DFT results

## ZnSnO3 (No. 155), biaxial ε_∥ = +2%, (0001) plane
MACE-MPA-0 (machine-learned potential) results
E_strained − E_unstrained: 8.675 meV/atom
avg. in-plane stress (+ = tension): 5.763 GPa